With RPBE, we obtain for a (100) slab of γ-NOTa (18.6 Å film) an electron affinity (EA) of 4.6 eV.
With DFT (r2SCAN), we obtain for a (110) slab of ordered Cd0.5Hg0.5Te (Pmc21) (4.0 Å film) an electron affinity (EA) of 3.8 eV.
With hybrid DFT (HSE06), we obtain for a neutral Sn-on-S antisite in a sheet of SnS2 (36-atom cell) (remark: doubtful) an electron affinity (EA) of 4.7 eV.
With PBE+D4, we obtain for a sheet of BN an electron affinity (EA) of 1.1 eV.
Calculations on a (001) slab of LaNaO2 (I41/amd) (8.5 Å film) with HSE06@PBE yield an electron affinity (EA) of 1.1 eV.
With DFT-PBE, we obtain for a (001)-oriented film of GeO2 (about 7 Å thick) an electron affinity (EA) of 6.6 eV.
With PBE+D3, we obtain for an isolated sheet of ordered Bi2Se0.5Te2.5 (Pm) (2 layers) (remark: doubtful) an electron affinity (EA) of 4.7 eV.
Calculations on a (110) slab of Ba2MoO6Zn (Fm-3m) (11.6 Å film) with WC yield an electron affinity (EA) of 3.4 eV.
Calculations on a (001) slab of GeO4Ti (I41/a) (7.7 Å film) with DFT-PBEsol yield an electron affinity (EA) of 4.7 eV.
With TPSS, we obtain for a (100) slab of OSTh (P4/nmm) (3.9 Å film) an electron affinity (EA) of 3.1 eV.
With DFT (LDA), we obtain for an isolated sheet of orthorhombic FTl (Pbcm) (1 layer) an electron affinity (EA) of 2.6 eV.
With DFT-PBE, we obtain for an isolated sheet of HfRe2S3Se3 (remark: doubtful) an electron affinity (EA) of 4.7 eV.
Calculations on a (100) slab of tetragonal LaO4V (I41/amd) (11.3 Å film) with DFT-PBEsol yield an electron affinity (EA) of 4.2 eV.
With DFT-PBEsol, we obtain for a (11-20) slab of ordered HgS0.5Te0.5 (R3m) (8.8 Å film) an electron affinity (EA) of 4.5 eV.
With DFT-PBE, we obtain for a (110) slab of Lu2O7Si2 (C2/m) (5.3 Å film) an electron affinity (EA) of 2.8 eV.
With DFT (LDA), we obtain for a sheet of ScBi3S2Se2Te2 (remark: doubtful) an electron affinity (EA) of 5.1 eV.
Measurements on SnS (Pnma) find an electron affinity of 3.65 eV (single crystal, 300 K, XPS and IPES). Calculations on the (010) surface of α-SnS (Pnma) (8.0 Å film) with optB86b-vdW yield an electron affinity (EA) of 4.2 eV.
With DFT-PBE, we obtain for a (010) slab of AgCuS (Pnma) (7.9 Å film) an electron affinity (EA) of 4.0 eV.
With DFT-PBE, we obtain for a (100) slab of Ga2InN3 (Cmc21) (15.0 Å film) an electron affinity (EA) of 5.0 eV.
With PBE+D3(BJ), we obtain for a sheet of MgSn2O3 (Cmc21) (2 layers) an electron affinity (EA) of 3.7 eV.
Calculations on the (100) surface of SnSiO4 (P-421m) (8.9 Å film) with DFT-PBE yield an electron affinity (EA) of 6.0 eV.
With DFT-PBEsol, we obtain for a (110) slab of zinc blende Si0.5Ge0.5 (F-43m) (7.9 Å film, hydrogen-capped) an electron affinity (EA) of 3.4 eV.
Calculations on the (100) surface of K2PtH4 (I4/mmm) (14.2 Å film) with DFT-PBE yield an electron affinity (EA) of 2.2 eV.
Calculations on a (11-20) slab of CsF6Sb (R-3) (11.3 Å film) with r2SCAN+D3(BJ) yield an electron affinity (EA) of 3.8 eV.
With DFT-PBEsol, we obtain for a (100) slab of ordered InP0.4As0.4Sb0.2 (I-4m2) (4.3 Å film) an electron affinity (EA) of 3.7 eV.
With PBE+D3(BJ), we obtain for a sheet of hexagonal GaTe (P63/mmc) (4 layers) an electron affinity (EA) of 4.2 eV.
With DFT-PBE, we obtain for the (110) surface of Cd2V2O7 (C2/m) (16.3 Å film) an electron affinity (EA) of 4.6 eV.
With DFT-PBE, we obtain for a (001) slab of CsI3 (Pnma) (15.7 Å film) an electron affinity (EA) of 4.2 eV.
Calculations on a sheet of HfSnS4 (C2/m) (2 layers) with rSCAN yield an electron affinity (EA) of 6.3 eV.
With DFT-PBE, we obtain for a (100) slab of AlO4P (I-4) (7.6 Å film) an electron affinity (EA) of 4.6 eV.
With DFT-PBEsol, we obtain for a (010) slab of ordered Ge0.5Sn0.5O2 (Cmmm) (10.0 Å film) an electron affinity (EA) of 6.4 eV.
With DFT-PBE, we obtain for the (11-20) surface of GaAlAsSb (P3m1) (6.3 Å film) an electron affinity (EA) of 4.5 eV.